{"compound": "Ca2In2S5", "space_group": "P-3m1", "system": "CB electrons", "method": "r2SCAN + SOC", "Seebeck coefficient at 300 K (doping 1e+18 per cm³) [μV/K]": -317, "Seebeck coefficient at 300 K (doping 1e+19 per cm³) [μV/K]": -141, "Seebeck coefficient at 300 K (doping 1e+20 per cm³) [μV/K]": -38}
{"compound": "high-pressure clinoenstatite (MgSiO3)", "space_group": "C2/c", "system": "holes", "method": "r2SCAN + SOC", "Seebeck coefficient at 300 K (doping 1e+18 per cm³) [μV/K]": 708, "Seebeck coefficient at 300 K (doping 1e+19 per cm³) [μV/K]": 510, "Seebeck coefficient at 300 K (doping 1e+20 per cm³) [μV/K]": 315, "Seebeck coefficient at 300 K (doping 1e+21 per cm³) [μV/K]": 140}
{"compound": "GaS", "space_group": "R-3m", "system": "electrons", "method": "HSE06 + SOC", "Seebeck coefficient at 300 K (doping 1e+18 per cm³) [μV/K]": -538, "Seebeck coefficient at 300 K (doping 1e+19 per cm³) [μV/K]": -341, "Seebeck coefficient at 300 K (doping 1e+20 per cm³) [μV/K]": -157, "Seebeck coefficient at 300 K (doping 1e+21 per cm³) [μV/K]": -46}
{"compound": "CaZrGeO5", "space_group": "P-1", "system": "CB electrons", "method": "r2SCAN + SOC", "Seebeck coefficient at 300 K (doping 1e+18 per cm³) [μV/K]": -421, "Seebeck coefficient at 300 K (doping 1e+19 per cm³) [μV/K]": -229, "Seebeck coefficient at 300 K (doping 1e+20 per cm³) [μV/K]": -79, "Seebeck coefficient at 300 K (doping 1e+21 per cm³) [μV/K]": -20}
{"compound": "C8H5N4NaO4", "space_group": "P-1", "system": "holes", "method": "HSE06 + SOC", "remark": "The holes are so heavy that they may hop rather than move in bands, which the calculation assumes", "Seebeck coefficient at 300 K (doping 1e+18 per cm³) [μV/K]": 774, "Seebeck coefficient at 300 K (doping 1e+19 per cm³) [μV/K]": 576, "Seebeck coefficient at 300 K (doping 1e+20 per cm³) [μV/K]": 377, "Seebeck coefficient at 300 K (doping 1e+21 per cm³) [μV/K]": 178}
{"compound": "SeS", "space_group": "P1", "system": "p-type carriers", "method": "HSE06 + SOC", "Seebeck coefficient at 300 K (doping 1e+18 per cm³) [μV/K]": 555, "Seebeck coefficient at 300 K (doping 1e+19 per cm³) [μV/K]": 358, "Seebeck coefficient at 300 K (doping 1e+20 per cm³) [μV/K]": 172, "Seebeck coefficient at 300 K (doping 1e+21 per cm³) [μV/K]": 57}
{"compound": "SbTeSe", "space_group": "C2/m", "system": "holes", "method": "r2SCAN + SOC", "remark": "The undoped crystal's own electrons and holes change the coefficient by 10 μV/K or more up to 10¹⁹ per cm³ at 300 K, up to 10²⁰ at 600 K and up to 10²⁰ at 900 K, and the second set's often at heavier doping and lower temperature too. Those values, of which some even have their sign reversed, hang on the overlap, and on giving electrons and holes the same relaxation time. r2SCAN can close a real gap. HSE06 gives these bands a gap of 0.21 eV", "Seebeck coefficient at 300 K (doping 1e+18 per cm³) [μV/K]": 7, "Seebeck coefficient at 300 K (doping 1e+19 per cm³) [μV/K]": 77, "Seebeck coefficient at 300 K (doping 1e+20 per cm³) [μV/K]": 163, "Seebeck coefficient at 300 K (doping 1e+21 per cm³) [μV/K]": 67}
{"compound": "MgZn2Te3", "space_group": "Cc", "system": "p-type carriers", "method": "r2SCAN + SOC", "Seebeck coefficient at 300 K (doping 1e+18 per cm³) [μV/K]": 484, "Seebeck coefficient at 300 K (doping 1e+19 per cm³) [μV/K]": 290, "Seebeck coefficient at 300 K (doping 1e+20 per cm³) [μV/K]": 120, "Seebeck coefficient at 300 K (doping 1e+21 per cm³) [μV/K]": 35}
{"compound": "Rb2CO3", "space_group": "P2_1/c", "system": "CB electrons", "method": "HSE06 + SOC", "Seebeck coefficient at 300 K (doping 1e+18 per cm³) [μV/K]": -418, "Seebeck coefficient at 300 K (doping 1e+19 per cm³) [μV/K]": -226, "Seebeck coefficient at 300 K (doping 1e+20 per cm³) [μV/K]": -75}
{"compound": "Hf2Pt2InSb", "space_group": "I-42d", "system": "electrons", "method": "r2SCAN + SOC", "remark": "The undoped crystal's own electrons and holes change the coefficient by 10 μV/K or more up to 10¹⁸ per cm³ at 900 K, and the second set's often at heavier doping and lower temperature too. Those values hang on the gap, and on giving electrons and holes the same relaxation time. HSE06 gives these bands a gap of 1.10 eV", "Seebeck coefficient at 300 K (doping 1e+18 per cm³) [μV/K]": -587, "Seebeck coefficient at 300 K (doping 1e+19 per cm³) [μV/K]": -390, "Seebeck coefficient at 300 K (doping 1e+20 per cm³) [μV/K]": -200, "Seebeck coefficient at 300 K (doping 1e+21 per cm³) [μV/K]": -52}
{"compound": "Zn4(P2S6)3", "space_group": "C2/m", "system": "p-type carriers", "method": "HSE06 + SOC", "Seebeck coefficient at 300 K (doping 1e+18 per cm³) [μV/K]": 593, "Seebeck coefficient at 300 K (doping 1e+19 per cm³) [μV/K]": 395, "Seebeck coefficient at 300 K (doping 1e+20 per cm³) [μV/K]": 202, "Seebeck coefficient at 300 K (doping 1e+21 per cm³) [μV/K]": 44}
{"compound": "zincblende MgTe", "system": "p-type carriers", "method": "HSE06 + SOC", "Seebeck coefficient at 300 K (doping 1e+18 per cm³) [μV/K]": 543, "Seebeck coefficient at 300 K (doping 1e+19 per cm³) [μV/K]": 346, "Seebeck coefficient at 300 K (doping 1e+20 per cm³) [μV/K]": 164, "Seebeck coefficient at 300 K (doping 1e+21 per cm³) [μV/K]": 51}